Calculated properties

Formula, System, Theory, Remark, Result
amorphous InGaZnO4 of low density (4.75 g/cm³), "O atom (bonded to 1 In, 1 Ga and 1 Zn at 1.85 to 2.12 Å), defect-free, quenched sample 5", LAK on r2SCAN geometries, such values missed their lab check; a learned potential made the glass, C_Q(¹⁷O) 4.70 MHz
amorphous gallium zinc oxide with an atomic Ga:Zn ratio of 2:1, "O atom (bonded to 2 Ga and 1 Zn; 2.78 Å from the defect) at an O vacancy (charge 0; the missing O was bonded to 2 Ga and 1 Zn; nearest metals Ga at 1.5 Å, Ga at 1.7 Å, Zn at 2.2 Å, Ga at 3.2 Å and Ga at 3.3 Å)", LAK on r2SCAN geometries, such values missed their lab check; a learned potential made the glass, C_Q(¹⁷O) 3.70 MHz
amorphous In-Ga-Zn oxide (In:Ga:Zn = 10:1:1), "O atom (bonded to 4 In; 2.92 Å from the defect) (the higher in coupling of 2 such) at an O vacancy holding two H (charge +2; as one H on metal and a hydroxyl; the missing O was bonded to 4 In; nearest metals In at 2.1 Å, In at 2.2 Å, In at 2.3 Å, In at 2.3 Å and In at 3.4 Å)", LAK on r2SCAN geometries, such values missed their lab check; a learned potential made the glass, C_Q(¹⁷O) 1.82 MHz
amorphous indium zinc oxide with an atomic In:Zn ratio of 1:3, "O atom (bonded to 4 Zn; 2.38 Å from the defect) at interstitial H (charge +1; as a hydroxyl; nearest metals Zn at 2.2 Å, Zn at 2.3 Å, In at 2.7 Å, In at 2.8 Å and Zn at 2.9 Å)", DFT-r2SCAN, such values missed their lab check; a learned potential made the glass, C_Q(¹⁷O) 2.04 MHz; quadrupolar asymmetry parameter ηQ 0.74